rev-vdW-DF2 gives RhCl_ad → Rh_ad + Cl_ad on RhSi(011) (MnP-type, Si-terminated, axes b < a < c) (remark: this method puts whole depositions too far uphill) a ΔE_rxn (species adsorbed separately) of 0.05 eV.
HSE06-D3(BJ)//r²SCAN+rVV10 predicts that the reaction O-H* + Hf(OiPr)4 → O-Hf(OiPr)3* + iPrOH (Hf(OiPr)4 = tetraisopropoxohafnium) on OH-terminated amorphous TiO2 (4.1 OH nm⁻²) (1.46 nm² supercell) (remark: not checked against measurements; includes a surface proton's move; one patch of a glass that a learned potential made; the path is probably at a poor site) has a ΔE_rxn (separated reactants → adsorbed products) of -2.50 eV, an E(separated products) − E(separated reactants) of -1.53 eV, an overall energy change from isolated reactants to isolated products (with annealing of the surface) of -2.04 eV and an energy of desorption of the volatile product of 0.97 eV.
RPBE//r²SCAN+rVV10 predicts that the etch step *MoBr + *Br → MoBr2(g) (the Mo is an adatom, and takes Br from the terrace) on Br-covered Mo(110) (0.9 Br atoms per nm² on the terrace) (1.12 nm² surface cell) (remark: not checked against measurements; the initial surface has a lower form) has an energy change to the adsorbed product in its lowest-energy binding mode found of 0.04 eV.
RPBE//rev-vdW-DF2 gives scission of surface-bound CHOH into surface-bound CH and OH on the N/Ti termination of TiN(100) (remark: not checked against measurements) a ΔE_rxn (species adsorbed separately) of -0.72 eV.
r²SCAN+rVV10//rev-vdW-DF2 gives *C2H5 → *C2H4 + *H over Pt(111) (remark: not checked against measurements) a ΔE_rxn (species adsorbed separately) of -0.41 eV.
optB88-vdW//rev-vdW-DF2 gives the elementary step CNH2* + * → NH2* + C* on Ni(111) (remark: not checked against measurements) a ΔE_rxn (species adsorbed separately) of 0.63 eV.
RPBE//rev-vdW-DF2 predicts that the elementary step cyclo[CH(O)CHCH2CHCHCH]* + O* -> cyclo[CCH(O)CHCH2CHCH]* + OH* on the Ir(211) surface (remark: not checked against measurements) has a ΔE_rxn (species adsorbed separately) of 0.84 eV.
rev-vdW-DF2 predicts that the CH2CHCHCH2O* + O* → CH2CHCCH2O* + OH* step on the (10-15) surface of Ru (remark: not checked against measurements) has a ΔE_rxn (species adsorbed separately) of 0.36 eV.
RPBE//rev-vdW-DF2 gives C2H5* → CH3* + CH2* on Al-terminated RuAl(100) (remark: not checked against measurements) a ΔE_rxn (species adsorbed separately) of 0.40 eV.
optB88-vdW//rev-vdW-DF2 predicts that the dissociation of SiCl4* into SiCl3* and Cl* on Si-terminated hexagonal MoSi2(10-11) (remark: not checked against measurements) has a ΔE_rxn (species adsorbed separately) of -0.78 eV.
RPBE//rev-vdW-DF2 predicts that SiH3Cl* → SiH3* + Cl* on C49 TiSi2(021) (Si-terminated, a < c < b setting) (remark: not checked against measurements) has a ΔE_rxn (species adsorbed separately) of -1.02 eV.
optB88-vdW//rev-vdW-DF2 gives Ta(CH3)(NH3)Cl2* → Ta(NH3)Cl2* + CH3* on the N-terminated ε-TaN(10-11) surface (remark: this method puts whole depositions too far uphill) a ΔE_rxn (species adsorbed separately) of -0.51 eV.